Within r2SCAN+rVV10, a gain peak (mostly the antisymmetric N-C stretch of CH3 bonded to N; the higher in wavenumber of 2 such) in the infrared difference spectrum (after less before, reacting groups only, field normal to the surface, 20 cm-1 line width) of the step Hf-O-H* + SiH(NMe2)3 → Hf-O-SiH(NMe2)2* + HNMe2 (earlier: HfCl4 binds at O-H and loses Cl as HCl, then H2O replaces the grafted group's Cl with OH, releasing HCl (three times)) on OH-terminated α-cristobalite SiO2(101) with 4.9 single Si-OH groups per nm² (1.6 nm² cell) (remark: not checked against measurements; the product may have lower forms) is found to have a ΔI_IR gained per cell (equal-height single line) of 62 km/mol.
A gain peak (mostly the antisymmetric C-H stretch of CH3 bonded to Si) in the infrared difference spectrum (after less before, reacting groups only, field normal to the surface, 20 cm-1 line width) of the step SiH3CH3(g) → SiH2CH3* + H* (at the two atoms of one dimer (bare Ge and bare Ge)) on clean Ge(001)-2×1 (2.6 nm² cell) was studied in r2SCAN+rVV10 (remark: not checked against measurements; the product may have lower forms), where its ΔI_IR gained per cell (equal-height single line) equals 3.0 km/mol.
Within r2SCAN+rVV10, a gain peak (mostly the O-H stretch of weakly hydrogen-bonded OH bonded to two Al; the 2nd highest in wavenumber of 3 such) in the infrared difference spectrum (after less before, reacting groups only, field normal to the surface, 20 cm-1 line width) of the step Ru(dmbd)(CO)3 → Ru(dmbd)(CO)2* + CO (dmbd = 2,3-dimethylbutadiene) on surface-hydroxylated α-Al2O3(0001) with bridge-bonded OH at an areal density of 15.3 nm⁻² (1.4 nm² cell) (remark: not checked against measurements; the product may have lower forms) is found to have a ΔI_IR gained per cell (equal-height single line) of 19 km/mol.
Within r2SCAN+rVV10, a gain peak (mostly the symmetric C-H stretch of CH3 bonded to Pt) in the infrared difference spectrum (after less before, reacting groups only, field normal to the surface, 20 cm-1 line width) of the step Pt(MeCp)Me3 → Pt(MeCp)Me2* + Me* on Ru(0001) with 0.25 ML of O in hcp hollows, (2×2) (1.0 nm² cell) (remark: not checked against measurements; the product may have lower forms) is found to have a ΔI_IR gained per cell (equal-height single line) of 10 km/mol.